- θ-Al2O3 [C2/m], Ga on Al's site next to interstitial H, charge 0, spin 1/2, on the Al site with 4 O at a mean 1.77 Å, about C1 symmetry: HSE06 hybrid DFT (remark: this charge is never the stable one) spin population summed over all Al atoms 0.04 electrons, spin population summed over all Ga atoms 0.03 electrons, spin population summed over all H atoms 0.51 electrons, spin population summed over all O atoms 0.41 electrons